Simulation summary

Task: estimate the r²SCAN result for an H atom (neighbours Ga at 1.60 Å (which has 3 O), Zn at 2.18 Å (4 O), In at 2.29 Å (5 O); nearest O at 2.44 and 2.63 Å) at an O vacancy holding one H (charge +1; as H on metal; the missing O was bonded to 1 In, 2 Ga and 1 Zn; nearest metals Ga at 1.8 Å, Zn at 2.1 Å, In at 2.3 Å, Ga at 2.3 Å and Ga at 3.4 Å) in amorphous InGaZnO$_4$ (a-InGaZnO$_4$) (remark: such values missed their lab check, which had only other elements; a learned potential made the glass).
Answer: quadrupole coupling C_Q of ²H 0.070 MHz and field-gradient asymmetry η 0.25